GGA-PBEsol predicts that w-GaN:Sb with Sb at 25% of cation sites (zero stress, one Ga36Sb12N48 special quasirandom structure (SQS), single-domain) (remark: not checked against measurements; the gap is narrow, which makes responses unsure; functionals disagree widely) has a piezoelectric constant e33 of -0.45 C m⁻².
r2SCAN on HSE06 geometries predicts that a missing O atom (v_O) in m-zirconium dioxide (charge -1, spin 1/2, on the O site with 4 Zr at a mean 2.21 Å, about C1 symmetry, nucleus: Zr with 7 O at 2.05 to 2.29 Å, 5.81 Å from the atom with the most spin) has a Voronoi spin population of the atom of 0.016 electrons.
HSE06 on r2SCAN+rVV10 geometries predicts that a free-standing (100) film of 6 cation layers cut from monoclinic (P21/c) Hf0.5Zr0.5O2 (Hf and Zr in alternate planes, at +3% biaxial strain, bare) (remark: not checked against measurements; the k-mesh can miss a band edge) has a mean ionization potential (IP) of the top and bottom surfaces of 8.29 eV, an Eea averaged over the two sides of 3.35 eV and a calculated electronic band gap (counting any surface states) of 4.94 eV.
r2SCAN+rVV10 gives ClF adsorbed on α-cristobalite SiO2(101) with 4.9 × 10¹⁴ single silanols per cm² (coverage 0.61 × 10¹⁴ cm⁻², molecular state) (remark: this method missed its lab check) an adsorption energy E_ads (negative = exothermic) of -0.55 eV.
PBE0-D3(BJ)/SMD//B3LYP-D4 gives Si-O hydrolysis by H2O (aqueous, HSQ cluster model SiH3-OSiH3) (3 additional explicit water molecules, pure water, associative mechanism) (remark: this method missed its lab check; in ωB97M-V/SMD it lies below a neighboring minimum, so is no barrier from that side) a ΔG‡(TS1) relative to separated reactants (Si–O formation + 2 H transfers, 25 °C) of 78.6 kJ/mol and a Gibbs free energy of TS2 (Si–O bond cleavage with 2 H transfers) relative to the separated reactants at 25 °C of 77.7 kJ/mol.
DD-r2SCAN gives an oxygen divacancy (v_O–v_O) in o-hafnia [Pca21] (lowest-energy structure taken separately for each charge) (remark: not checked against measurements) a lowest eigenvalue of the elastic dipole tensor in charge state -4, with the Fermi level at the VBM (positive for lattice expansion) of -5.3 eV, an elastic dipole tensor, middle principal component, q = -4, EF at VBM, positive if the defect expands the lattice of 15.9 eV and a largest principal value of the elastic dipole tensor in charge state -4 with the Fermi level at the VBM (positive for lattice expansion) of 17.0 eV.
rev-vdW-DF2 predicts that a 4-layer stack of MoSi2N4 in AbBcBbA BcCaCcB CaAbAaC AbBcBbA stacking (registry given bottom first, anions in caps) (remark: not checked against measurements) has a distance between neighboring atomic planes at the interface of layers 1 and 2 from the bottom of 2.992 angstrom, a distance between neighboring atomic planes at the interface of layers 2 and 3 from the bottom of 2.990 angstrom and a distance between neighboring atomic planes at the interface of layers 3 and 4 from the bottom of 2.992 angstrom.
r2SCAN+rVV10 gives atomic F adsorbed on bare CoSi2(111), ending in a Si-Co-Si trilayer (coverage of 0.91 nm⁻²) an adsorption-induced deformation energy of the surface of 0.14 eV, a ΔE_int of the deformed adsorbate and slab of -5.09 eV, a nonlocal dispersion contribution to the adsorption energy of -0.06 eV, an adsorption-induced change in zero-point energy of 0.06 eV and a highest-frequency harmonic mode of the adsorbate of 839 cm⁻¹.
PBEsol ΔSCF on r2SCAN+rVV10 geometries predicts that a Si atom (in Cl2Si; bonded to 2 Cl, and to O and Al of the surface) of reacted SiCl2 (turned into Cl2HOSi (with OH from the slab, on Al)) on am-Al2O3 with a surface OH concentration of 7.2 per nm² (surface coverage 0.90 nm⁻²) (remark: not checked against measurements; one small patch, and a learned potential made the glass; the surface is metastable, as it has a lower form; other products may be lower) has a Si 2p3/2 binding energy shift relative to Si bonded to 2 Cl in gas-phase SiCl2 of -2.68 eV.
BEEF-vdW on rev-vdW-DF2 geometries gives an ordered monolayer of the carboxylic acid C12H22O2 (R-COOH → RCOO* + H*, R = undec-10-enyl, H* on a surface anion) on clean Cu2O(111) surface (packing density 4.84 molecules/nm², 3 per supercell) (remark: not checked against measurements; a non-stoichiometric surface may be more stable; not every molecule is bonded to the surface; protons moved, so the layer isn't quite the equation's product; includes a rearrangement of the surface) a monolayer formation energy per molecule from the uncoated substrate and the vapor (negative values favorable) of -1.58 eV.
HSE gives interstitial O near the interface of amorphous Al2O3 on amorphous InGaZn4O7 (7.0 Å into the amorphous InGaZn4O7 from interface 2, bonded to 1 In + 3 Zn at charge +2, bonded to 1 Ga + 2 In + 1 Zn at charge -2) (remark: one site in one model; the glass itself may hold the carrier; the defect moves or rebonds away from this site; this method missed its lab check) an Et − Ev (+1/0), a-Al2O3 of 1.22 eV and an EC − Et (+1/0, a-Al2O3) of 4.22 eV.
HSE gives ZrO2 with the monoclinic P21/c structure and 25% cationic substitution by Ti (cell and ions relaxed to zero stress, single Zr24Ti8O64 SQS cell) (remark: not checked against measurements) a shortest lattice parameter of the pseudocubic cell of 5.074 angstrom, a pseudocubic lattice parameter bpc, with apc ≤ bpc ≤ cpc of 5.107 angstrom and a longest edge of the pseudocubic cell of 5.297 angstrom.
transition-state theory on optB88-vdW//r2SCAN+rVV10 predicts that the reaction Hf(NMe2)4 → Hf(NMe2)3* + NMe2* (Hf(NMe2)4 = tetrakis(dimethylamido)hafnium) at a full inhibitor layer of ethanol (bound by EtOH → C2H5O* + ½ H2; 5.4 per nm²), less one molecule per cell, on bare Co(0001) surface (surface cell area 1.47 nm², p = 10 Pa) (remark: not checked against measurements; an unconfirmed saddle; the product can fall back, so it assumes a further step that takes 1 s; the reference layer relaxed to a lower form; with estimated vibrations) has a log10 of the net rate per site in s⁻¹ at 150 °C, for this reaction in the absence of competing ones of -32.9, a log10 of the net rate per site in s⁻¹ at 250 °C, for this reaction in the absence of competing ones of -30.1 and a log10 of the net rate per site in s⁻¹ at 350 °C, for this reaction in the absence of competing ones of -28.2.
ωB97M-V//ωB97X-D3(BJ) predicts that the gas-phase dissociation SiBr2I2⁺ (rearranged) → SiBr2I⁺ + I (remark: not checked against measurements) has an E_diss at 0 K of 0.96 eV.
r²SCAN gives a freestanding 2.26 nm (110) film of copper dialuminide (CuAl2) [I4/mcm] (21 atomic planes thick, aluminum outermost on each side, initially 1.35 Å from the aluminum plane beneath) a relaxed interlayer spacing d_1,2 (layers numbered from the top) of 1.257 angstrom, a relaxed interlayer spacing d_2,3 (layers numbered from the top) of 0.883 angstrom and a relaxed interlayer spacing d_3,4 (layers numbered from the top) of 0.703 angstrom.
DD-PBE0 gives self-trapped holes (a peroxide at charge +2) in amorphous In-Ga-Zn oxide (In:Ga:Zn = 5:1:6) (Fermi level at the conduction band minimum, against the perfect film) (remark: a learned potential made the glass; not checked against measurements, and a related check on crystals missed) a standard deviation over sites at the top of the valence band of the formation energy (charge +2) of 0.25 eV.
LAK on r2SCAN geometries gives an O atom (neighbours Ga at 1.81 Å (which has 4 O), Zn at 1.90 Å (4 O), In at 2.08 Å (4 O); 2.91 Å from the defect) at interstitial H (charge -1; as H on metal; nearest metals In at 1.8 Å, Ga at 2.7 Å, Zn at 2.9 Å, Ga at 2.9 Å and In at 2.9 Å) in amorphous InGaZnO4 (cooled at 3 K/ps) (remark: such values missed their lab check; a learned potential made the glass; usually not the lowest form at this charge; includes a lasting rearrangement of the glass) a ¹⁷O quadrupole coupling constant (C_Q) of 4.38 MHz and an asymmetry parameter of the nuclear quadrupole interaction of 0.74.
r2SCAN-D4/SMD//B3LYP-D4 predicts that the cleavage of the In–O bond of [In(OH)3-OSi(OH)3]⁻ (a cluster model for indium silicate) by HF2⁻ in water (3 extra explicit H2O, [etchant] = 1 M, incoming ligand coordinates to the metal first) (remark: this method missed its lab check; continuum solvation is poor at so high a charge; the metal has fewer neighbors than in many solids, so may react far more easily than its film; the metal may hold too few waters; ωB97M-V's barriers on metals are below measured ones; forms with a further bridge, which can be much lower, were left out) has a ΔG‡(25 °C, largest rise from reactants or any earlier minimum) of 22.9 kJ/mol and a log₁₀(k_TST/s⁻¹) per bond (25 °C, [etchant] = 1 M) of 8.8.
LAK on r2SCAN geometries gives an O vacancy (charge +1; the missing O was bonded to 2 Ga and 2 Zn; nearest metals Zn at 1.7 Å, Ga at 1.8 Å, Ga at 2.2 Å, Zn at 2.9 Å and Ga at 3.6 Å) in gallium zinc oxide (amorphous, 1 Ga per 2 Zn) (remark: not checked against measurements; a learned potential made the glass; this form is never the stable one in HSE06) a root-mean-square width of the entire electron spin resonance spectrum arising from indium, gallium and hydrogen hyperfine interactions of 44.3 mT, a residual In, Ga and H hyperfine-induced ESR width without the dominant nucleus (SD of the full spectrum about its centre) of 1.6 mT and an unpaired-spin participation ratio relative to the cell size (about 160 atoms) of 0.057.
harmonic transition-state theory on optB88-vdW//rev-vdW-DF2 gives SiH2Cl2* → SiHCl2* + H* on the Si-terminated TaSi2(10-12) surface (remark: the same calculation in rev-vdW-DF2 missed its lab check on barriers) a lg(k_fwd/s⁻¹) at 200 °C of 12.9, a lg(k_fwd/s⁻¹) at 300 °C of 13.0, a lg(k_fwd/s⁻¹) at 400 °C of 13.0, a log10 of the reverse rate coefficient in s⁻¹ per surface site at 300 °C, for unit coverages of the reacting species of 9.0 and a log10 of the reactive sticking coefficient at 300 °C of 0.0.
rev-vdW-DF2 gives CF2 adsorbed on TiN(111), with a full layer of O in the places of the next N, and H on one O in three (coverage 1.08 per nm², reacted: CHF2 (with H from the surface, on O)) (remark: not checked against measurements; an idealized termination; other products may be lower) a ΔE_ads, reactive, from the gas phase (exothermic < 0) of -2.61 eV.
r²SCAN predicts that substitutional Nb on the Si site at the core of a vacancy-type Frank partial in silicon (Si) [Fd-3m] (Burgers vector 1/3⟨111⟩, line along ⟨110⟩, fault plane (111), core structure: 5/7 ring, with every atom fourfold, one defect per 15.4 Å of line) (remark: this method missed its lab check) has a segregation energy to the dislocation with EF at VBM + 0.15 eV, sign chosen so that positive means attraction of 2.23 eV and a segregation energy to the dislocation with EF at VBM + 0.54 eV, sign chosen so that positive means attraction of 2.13 eV.
PBEsol on r2SCAN+rVV10 geometries predicts that a shorted capacitor of polar (Pca21) ZrO2 (001) between Hf-ended HfN(111) electrodes (8 cation planes thick, rock-salt HfN strained to fit the film, abrupt single-domain model, polarization counted from cubic fluorite) (remark: the same calculation in HSE06 missed its lab check; a band edge is near the Fermi level in r2SCAN+rVV10, so carriers may spill into the film) has an electron SBH at the interface on the tail side of the polarization vector of 0.77 eV, an electron barrier height for polarization directed toward the interface of 0.18 eV, a hole barrier Φh at the interface with negative bound polarization charge of 3.09 eV and a hole barrier height for polarization directed toward the interface of 3.68 eV.
PBE0-D3(BJ)//ωB97X-D3(BJ) gives SiCl3⁻ formation by electron attachment to gas-phase SiHCl3 with loss of a neutral hydrogen atom (remark: not checked against measurements) a thermodynamic energy threshold E_thr at 0 K of 0.89 eV.